Computed values

| Compound | Symmetry | Case | Functional | Remark | Result |
|---|---|---|---|---|---|
| α-Al2O3 | - | defect pair of a La-for-Al substitution and a C-for-Al substitution (LaAl–CAl), charge -2, spin 1/2, about C1 symmetry, nucleus: O with 1 C at 1.41 Å, 2 Al at 1.87 to 1.91 Å and 1 La at 2.19 Å, 1.41 Å from the atom with the most spin | PBEsol on HSE06 geometries | - | ¹⁷O isotropic hyperfine coupling constant -4.62 MHz; A_dip(¹⁷O) (A∥ = A_iso + 2A_dip) -9.59 MHz; ¹⁷O NQCC -6.93 MHz; spin-up minus spin-down electron count in the atom's Voronoi cell 0.060 electrons |
| monoclinic HfO2 | P21/c | defect pair of a N-for-O substitution and a Ca-for-Hf substitution (NO–CaHf), charge +1, spin 1, on the O site with 3 Hf at a mean 2.08 Å, about C1 symmetry, nucleus: O with 4 Hf at 2.13 to 2.28 Å, 2.54 Å from the atom with the most spin | DD-PBE0 on HSE06 geometries | - | ¹⁷O isotropic hyperfine coupling constant -2.40 MHz; A_dip(¹⁷O) (A∥ = A_iso + 2A_dip) -1.78 MHz; ¹⁷O NQCC -1.08 MHz; spin-up minus spin-down electron count in the atom's Voronoi cell 0.019 electrons |
| HfSiO4 | I41/amd | B on Si's site next to N on O's site, charge +3, spin 1/2, about C1 symmetry, nucleus: O with 1 N at 1.17 Å and 2 Hf at 2.43 to 2.59 Å, 1.17 Å from the atom with the most spin | PBEsol on HSE06 geometries | - | ¹⁷O isotropic hyperfine coupling constant 1.56 MHz; A_dip(¹⁷O) (A∥ = A_iso + 2A_dip) -42.1 MHz; ¹⁷O NQCC 6.36 MHz; spin-up minus spin-down electron count in the atom's Voronoi cell 0.235 electrons |
| MgO | - | defect pair of a Mg vacancy defect and a F-for-O substitution (VMg–FO), charge +2, spin 3/2, about C2v symmetry, nucleus: O with 5 Mg at 2.14 to 2.25 Å, with the most spin, mean of 2 alike | HSE | HSE06, which gave the structure, may spread the hole too far | ¹⁷O isotropic hyperfine coupling constant -14.7 MHz; A_dip(¹⁷O) (A∥ = A_iso + 2A_dip) -37.9 MHz; ¹⁷O NQCC -14.4 MHz; quadrupolar asymmetry parameter ηQ 0.04; spin-up minus spin-down electron count in the atom's Voronoi cell 0.770 electrons; l = 0 projected spin population in the atom's PAW sphere 0.011 electrons |
| cubic O3Y2 | Ia-3 | Fe-for-Y substitution (FeY), charge -2, spin 3/2, on the Y site with 6 O at a mean 2.28 Å, about C1 symmetry, nucleus: O with 4 Y at 2.23 to 2.29 Å, 3.57 Å from the atom with the most spin | r2SCAN on HSE06 geometries | in a test radical the isotropic part was over 25% off the all-electron value | ¹⁷O isotropic hyperfine coupling constant 2.49 MHz; A_dip(¹⁷O) (A∥ = A_iso + 2A_dip) 0.32 MHz |
| HfO4Zr | Pc | defect pair of a W-for-Hf substitution and a Ga-for-Hf substitution (WHf–GaHf), polar orthorhombic phase, Hf and Zr in alternate (001) planes, charge -1, spin 1, about C1 symmetry, nucleus: O with 1 W at 2.05 Å, 1 Hf at 2.11 Å and 1 Zr at 2.15 Å, 2.05 Å from the atom with the most spin | HSE | - | ¹⁷O isotropic hyperfine coupling constant 2.53 MHz; A_dip(¹⁷O) (A∥ = A_iso + 2A_dip) 2.35 MHz; ¹⁷O NQCC 2.69 MHz; quadrupolar asymmetry parameter ηQ 0.85; spin-up minus spin-down electron count in the atom's Voronoi cell 0.077 electrons; l = 0 projected spin population in the atom's PAW sphere -0.001 electrons |
| low quartz (O2Si) | - | defect pair of a Sn-for-Si substitution and an As-for-Si substitution (SnSi–AsSi), charge 0, spin 1/2, about C1 symmetry, nucleus: O with 1 Si at 1.63 Å and 1 As at 1.75 Å, 1.75 Å from the atom with the most spin | r2SCAN on HSE06 geometries | this charge is never the stable one; in a test radical the isotropic part was over 25% off the all-electron value | ¹⁷O isotropic hyperfine coupling constant -41.4 MHz; A_dip(¹⁷O) (A∥ = A_iso + 2A_dip) -9.86 MHz |
| alpha-quartz GeO2 | P3121 | Y on Ge's site next to a vacancy of O, charge 0, spin 1/2, about C1 symmetry, nucleus: O with 2 Ge at 1.72 to 1.76 Å, 5.28 Å from the atom with the most spin | HSE | this charge is never the stable one | ¹⁷O isotropic hyperfine coupling constant -2.56 MHz; A_dip(¹⁷O) (A∥ = A_iso + 2A_dip) -0.94 MHz; ¹⁷O NQCC -7.82 MHz; quadrupolar asymmetry parameter ηQ 0.50; spin-up minus spin-down electron count in the atom's Voronoi cell 0.005 electrons; p-orbital spin population in the atom's PAW sphere 0.004 electrons |
| OZn | - | Mo-for-Zn substitution (MoZn), charge +2, spin 1, about C3v symmetry, nucleus: O with 3 Zn at 2.03 Å and 1 Mo at 2.08 Å, 2.08 Å from the atom with the most spin | DD-PBE0 on HSE06 geometries | - | ¹⁷O isotropic hyperfine coupling constant -0.08 MHz; A_dip(¹⁷O) (A∥ = A_iso + 2A_dip) 3.16 MHz; ¹⁷O NQCC -1.13 MHz; spin-up minus spin-down electron count in the atom's Voronoi cell 0.084 electrons |
| rutile TiO2 | P42/mnm | Ga on Ti's site next to a vacancy of O, charge +2, spin 1/2, about C1 symmetry, nucleus: O with 3 Ti at 1.90 to 2.01 Å, 2.77 Å from the atom with the most spin, mean of 2 alike | PBEsol on HSE06 geometries | - | ¹⁷O isotropic hyperfine coupling constant -3.48 MHz; A_dip(¹⁷O) (A∥ = A_iso + 2A_dip) -5.28 MHz; ¹⁷O NQCC 0.97 MHz; spin-up minus spin-down electron count in the atom's Voronoi cell 0.033 electrons |
| AlN | - | defect pair of a Sc-for-Al substitution and an O-for-N substitution (ScAl–ON), charge 0, spin 1/2, about C1 symmetry, nucleus: O with 3 Al at 1.84 to 1.96 Å and 1 Sc at 2.14 Å, part of the defect, 2.14 Å from the atom with the most spin | DD-PBE0 on HSE06 geometries | - | ¹⁷O isotropic hyperfine coupling constant -63.2 MHz; A_dip(¹⁷O) (A∥ = A_iso + 2A_dip) -7.27 MHz; ¹⁷O NQCC 2.12 MHz; spin-up minus spin-down electron count in the atom's Voronoi cell 0.070 electrons |
| β-Ga2O3 | - | defect pair of a C-for-O substitution and a Be-for-Ga substitution (CO–BeGa), charge 0, spin 1/2, on the Ga site with 4 O at a mean 1.84 Å and the O site with 3 Ga at a mean 1.87 Å, about C1 symmetry, nucleus: O with 1 C at 1.47 Å and 3 Ga at 1.99 to 2.23 Å, 1.47 Å from the atom with the most spin | HSE | this charge is never the stable one | ¹⁷O isotropic hyperfine coupling constant -7.56 MHz; A_dip(¹⁷O) (A∥ = A_iso + 2A_dip) -9.08 MHz; ¹⁷O NQCC -6.62 MHz; quadrupolar asymmetry parameter ηQ 0.43; spin-up minus spin-down electron count in the atom's Voronoi cell 0.051 electrons; l = 0 projected spin population in the atom's PAW sphere 0.001 electrons |
| hexagonal La2O3 | P-3m1 | defect pair of a Sr-for-La substitution and a Hf-for-La substitution (SrLa–HfLa), charge +1, spin 1/2, about C1 symmetry, nucleus: O with 1 O at 2.42 Å and 5 La at 2.66 to 2.81 Å, with the most spin | PBEsol on HSE06 geometries | a lower, rearranged state exists | ¹⁷O isotropic hyperfine coupling constant -36.8 MHz; A_dip(¹⁷O) (A∥ = A_iso + 2A_dip) -83.7 MHz; ¹⁷O NQCC -9.19 MHz; spin-up minus spin-down electron count in the atom's Voronoi cell 0.574 electrons |
| Si2N2O | Cmc21 | Ni on Si's site, charge 0, spin 2, about C1 symmetry, nucleus: O with 1 Si at 1.60 Å and 1 Ni at 1.77 Å, 1.77 Å from the atom with the most spin | r2SCAN on HSE06 geometries | in a test radical the isotropic part was over 25% off the all-electron value | ¹⁷O isotropic hyperfine coupling constant -21.9 MHz; A_dip(¹⁷O) (A∥ = A_iso + 2A_dip) -4.29 MHz |
| GaInO4Zn | P2/m | defect pair of an In vacancy defect and a W-for-In substitution (VIn–WIn), Ga and Zn ordered in rows, charge -1, spin 1/2, on the In site with 6 O at a mean 2.19 Å and the In site with 6 O at a mean 2.19 Å, about C1 symmetry, nucleus: O with 1 W at 1.92 Å, 1 Ga at 1.96 Å and 1 In at 2.23 Å, 1.92 Å from the atom with the most spin | HSE | sensitive to the k-mesh | ¹⁷O isotropic hyperfine coupling constant 2.19 MHz; A_dip(¹⁷O) (A∥ = A_iso + 2A_dip) -6.82 MHz; ¹⁷O NQCC 2.88 MHz; quadrupolar asymmetry parameter ηQ 0.75; spin-up minus spin-down electron count in the atom's Voronoi cell 0.051 electrons; p-orbital spin population in the atom's PAW sphere 0.011 electrons |
| bixbyite In2O3 | Ia-3 | Pd on In's site, charge 0, spin 1/2, on the In site with 6 O at a mean 2.18 Å, about Ci symmetry, nucleus: O with 3 In at 2.11 to 2.18 Å and 1 Pd at 2.27 Å, 2.27 Å from the atom with the most spin, mean of 2 alike | PBEsol on HSE06 geometries | - | ¹⁷O isotropic hyperfine coupling constant -67.6 MHz; A_dip(¹⁷O) (A∥ = A_iso + 2A_dip) -22.1 MHz; ¹⁷O NQCC 1.51 MHz; spin-up minus spin-down electron count in the atom's Voronoi cell 0.149 electrons |
| tetragonal O3SrTi | - | defect pair of H at an interstitial site and an Al-for-Ti substitution (H_{i}–Al_{Ti}), charge +1, spin 1/2, about C1 symmetry, nucleus: O with 1 Al at 1.89 Å, 1 Ti at 2.17 Å and 2 Sr at 2.67 to 2.81 Å, with the most spin | HSE | some of the distortion may be the host's own | ¹⁷O isotropic hyperfine coupling constant -47.1 MHz; A_dip(¹⁷O) (A∥ = A_iso + 2A_dip) -81.4 MHz; ¹⁷O NQCC -9.09 MHz; quadrupolar asymmetry parameter ηQ 0.39; spin-up minus spin-down electron count in the atom's Voronoi cell 0.520 electrons; l = 0 projected spin population in the atom's PAW sphere 0.010 electrons |